crystal, case, functional, remark, "lg(r_net / s⁻¹) per site, competing pathways excluded, T = 250 °C", "lg(r_net / s⁻¹) per site, competing pathways excluded, T = 400 °C", "lg(r_net / s⁻¹) per site, competing pathways excluded, T = 550 °C"
OH-terminated amorphous SiO2 (4.1 OH nm⁻²), "reaction O-H* + MoF6 → O-MoF5* + HF at a full inhibitor layer of (dimethylamino)trimethylsilane (bound by SiMe3(NMe2) + H* → SiC3H9* + C2H7N; 2.8 per nm²), 1.45 nm² periodic slab, gas held at 10 Pa", transition-state theory on optB88-vdW//r2SCAN+rVV10, not checked against measurements; one patch of a glass that a learned potential made; the slab has a lower form; with estimated vibrations, -14.4, -11.0, -8.8